First-principles data

orthorhombic La<sub>2</sub>ScIr<sub>4</sub>Ga<sub>3</sub> in C222, Y dopant on a La site, 1 in 6
functional: r²SCAN
density of states within about 0.4 eV of the Fermi level: 0.513 states/eV per atom

trigonal AgAl<sub>5</sub> in P3m1, neutral Al-site vacancy (site 2 of 10), 48-atom cell
functional: PBEsol
density of states within about 0.4 eV of the Fermi level: 0.373 states/eV per atom

orthorhombic RhIn<sub>2</sub>S<sub>4</sub> in Imma
functional: r²SCAN
density of states within about 0.4 eV of the Fermi level: 0.251 states/eV per atom

Mn3Si in Fm-3m
functional: r²SCAN
density of states within about 0.4 eV of the Fermi level: 0.637 states/eV per atom
spin polarisation near the Fermi level: -38.38 %
largest spin moment on one atom: 1.695 μB
observed: ordered moment = 0.19 μB (D0_3, for Mn, 4.2 K, B/D sites)